DFT results

NbTaSi2 (space group Pmm2), Ga replacing Si (Ga_{Si}) (next to 2 Nb, 6 Si and 4 Ta), 25% Ga-doped by rev-vdW-DF2 → density of states within about 0.4 eV of the Fermi level 0.424 states/eV per atom
CuPbO2 (space group P4mm), 2D slab, number of layers: 2 by LDA (remark: doubtful) → work function 6.1 eV